* tetragonal Nb2FePtSn2 (space group I-42d): r2SCAN meta-GGA shear modulus 72.5 GPa, Young's modulus 190 GPa, Poisson ratio 0.31, density 9.87 g/cm³, hydrostatic bulk modulus 171 GPa, universal anisotropy index 0.05
* orthorhombic Ho3FeB7 (space group Cmcm): r2SCAN meta-GGA shear modulus 157 GPa, Young's modulus 362 GPa, Poisson ratio 0.16, density 8.50 g/cm³, hydrostatic bulk modulus 176 GPa, universal anisotropy index 0.05
* tetragonal MgHf3Pd4 (space group P4/mmm): r2SCAN meta-GGA shear modulus 33.6 GPa, Young's modulus 93.5 GPa, Poisson ratio 0.39, density 11.5 g/cm³, hydrostatic bulk modulus 141 GPa, universal anisotropy index 0.91
* La11Y5O24 (space group C2): r2SCAN meta-GGA shear modulus 46.9 GPa, Young's modulus 125 GPa, Poisson ratio 0.33, density 5.66 g/cm³, hydrostatic bulk modulus 124 GPa, universal anisotropy index 0.10